First-principles data

Q: What does DFT (LDA) give for a neutral lanthanum-on-lutetium antisite (LaLu) (site 1 of 2) in La3LuO6 in R-3, no. 148 (relative to the pure elements, supercell of 40 atoms) (remark: doubtful: it includes the strain energy of another functional's geometry)?
A: The formation energy E_f is 0.13 eV.

Task: estimate the MACE-MPA-0 (machine-learned potential) result for a sheet of VSn2PtS8 in Cm, no. 8 (number of layers: 1) (remark: doubtful: it includes the strain energy of another functional's geometry).
Answer: E_f -0.42 eV/atom

Task: estimate the DFT (r2SCAN) result for a phosphorus dopant on a sulfur site (PS) (site 4 of 4) in CdZn5S4Te2 in P3m1, no. 156 (1-in-16 replacement).
Answer: lattice parameter along the a axis 4.028 Å, lattice constant c 20.02 Å, average of the 4 shortest interatomic distances from the doping site 2.412 Å and change in cell volume per atom -0.008 %

Task: estimate the BEEF-vdW result for UNi2As2(1 0 0) surface in P4/nmm, no. 129 (t_film = 8.3 Å) (remark: doubtful: it includes the strain energy of another functional's geometry).
Answer: surface formation energy 0.90 J/m²

Q: What does DFT-PBEsol give for Sc2CuAgO4 in P2/m, no. 10?
A: The average volume per atom is 13.0 A^3/atom.

Q: What does r2SCAN+rVV10 give for a chromium dopant on a molybdenum site (CrMo) in TiTa2Mo6 in P-31m, no. 162 (1-in-18 replacement)?
A: The substitutional energy is 0.79 eV.

Task: estimate the DFT-PBEsol result for a neutral tin-on-silicon antisite (SnSi) (site 4 of 15) in ordered Sn0.0625Si0.9375 in Cm, no. 8 (48-site supercell).
Answer: calculated electronic gap between occupied and empty levels 0.000 eV

Task: estimate the TASK result for TiGeO4 in I-4m2.
Answer: calculated band gap 3.30 eV

Q: What does PET-OMat-S (machine-learned potential) give for TaNb5Se24I2 in Cccm?
A: The E_f is -0.57 eV/atom.

Q: What does DFT (r2SCAN) give for AuSn2Bi(11-20) surface in R-3m, no. 166 (t_film = 4.2 Å)?
A: The work function is 4.45 eV.

Task: estimate the DFT (r2SCAN) result for ScPt9Sn2 in P4/mmm.
Answer: lattice parameter along the a axis 4.006 Å and lattice constant c 12.05 Å

Task: estimate the DFT-PBEsol result for La2PdAl2 in C2/m, no. 12 (remark: without LO-TO splitting).
Answer: ω_max(Γ) 304 cm-1

Q: What does hybrid DFT (HSE06) give for LiBaSb in P4/nmm, no. 129?
A: The lattice parameter along the a axis is 4.944 Å, the lattice constant c is 7.589 Å, the mass density is 4.764 g cm⁻³, the mean NN distance is 3.098 Å and the average nearest-neighbor distance around Sb (CN = 4) is 2.935 Å.

Q: What does DFT-PBEsol give for a fluorine dopant on an oxygen site (FO) (4-fold site) in Zr3SiO8 in I-42m, no. 121 (1-in-32 replacement) (remark: doubtful: the moment doesn't fit the electron count, so bands are partly filled on this k-mesh)?
A: The total spin magnetic moment of the cell is 0.677 μB and the max. atomic spin moment ms is 0.144 μB.

Q: What does r2SCAN+D3(BJ) give for a neutral yttrium monovacancy (VY) (6-fold site) in Y4GaN3 in P6_3/mmc, no. 194 (48-site supercell) (remark: doubtful)?
A: The DOS near EF (about ±0.4 eV) is 0.243 states/eV per atom.

Q: What does DFT (r2SCAN) give for a tin dopant on a germanium site (SnGe) in HfGe2SiO8 in C2/m, no. 12 (1-in-4 replacement)?
A: The lattice parameter along the a axis is 8.861 Å, the b is 5.975 Å, the lattice constant c is 4.528 Å, the average of the 6 shortest interatomic distances from the doping site is 2.028 Å and the change in cell volume per atom is 3.483 %.

Q: What does r2SCAN+rVV10 give for Nb substituting for Sr (10-fold site) in Sr3V2O8 in R-3m (1 in 6)?
A: The calculated width of the largest electronic gap close to EF is 1.966 eV and the calculated electronic gap between occupied and empty levels is 0.276 eV.
Experiment gives undoped Sr3V2O8 (rhombohedral, R-3m) an optical gap of 3.85 eV (fundamental absorption boundary, optical absorption).

Q: What does hybrid DFT (HSE06) give for BaInAuGe2 in I4mm, no. 107?
A: The DOS near EF (about ±0.4 eV) is 0.312 states/eV per atom.

Task: estimate the MACE-MPA-0 (machine-learned potential) result for a nitrogen dopant on a carbon site (NC) in antiperovskite Y3AlC (1-in-8 replacement).
Answer: substitutional energy -2.48 eV

Task: estimate the DFT (r2SCAN) result for ScRuSi(10-10) surface in P-62m, no. 189 (t_film = 5.9 Å).
Answer: work function 3.93 eV

Task: estimate the SG4 result for Mg2AuGaSe4 in I-42m, no. 121.
Answer: electron effective mass 0.10 m_e

Task: estimate the OFR2 result for SbAsTe3 in C2/m, no. 12 (remark: doubtful: it includes the strain energy of another functional's geometry).
Answer: E_f -0.05 eV/atom

Task: estimate the DFT (LDA) result for LaYInGa in P4mm, no. 99.
Answer: DOS near EF (about ±0.4 eV) 0.620 states/eV per atom

Q: What does DFT (r2SCAN) give for ordered Sr0.5Ca1.5PdNiAs4 in Cm, no. 8?
A: The calculated band gap is 0.00 eV.

Task: estimate the DFT (r2SCAN) result for NaLiZnTe2 in P3m1, no. 156.
Answer: lattice parameter along the a axis 4.463 Å and lattice constant c 7.610 Å

Q: What does DFT-PBEsol give for Ti3CuZn2(1 1 0) surface in P4/mmm, no. 123 (t_film = 3.9 Å)?
A: The work function is 3.89 eV.

Q: What does DFT-PBEsol give for the (100) surface of LaTiSb2 in P4/nmm (12.7 Å film)?
A: The DOS near EF (about ±0.2 eV) is 1.013 states/eV per atom.

Task: estimate the PBEsol+D3 result for a bismuth dopant on a zinc site (BiZn) (site 1 of 5) in MgZn5SeTe5 in P1, no. 1 (1-in-10 replacement).
Answer: calculated width of the largest electronic gap close to EF 0.828 eV and calculated electronic gap between occupied and empty levels 0.000 eV

Q: What does DFT (r2SCAN) give for a sulfur dopant on an oxygen site (SO) in Li8TaO6 in R-3, no. 148 (4.17% S substitution)?
A: The lattice parameter along the a axis is 5.508 Å, the lattice constant c is 15.45 Å, the average of the 7 shortest interatomic distances from the doping site is 2.272 Å and the change in cell volume per atom is 3.766 %.

Task: estimate the DFT-PBEsol result for a neutral Rh vacancy in Rh3Pt in P63/mmc (24-atom cell, Pt-rich).
Answer: formation energy E_f 1.32 eV

Task: estimate the PBEsol+D3(BJ) result for Sr2CaLaTe4 in P2/m, no. 10.
Answer: DOS near EF (about ±0.4 eV) 0.365 states/eV per atom

Q: What does MS-PBEl give for an yttrium dopant on a zirconium site (YZr) in ZrInSb2 in Amm2, no. 38 (1-in-6 replacement) (remark: doubtful: it includes the strain energy of another functional's geometry)?
A: The substitutional energy is -0.66 eV.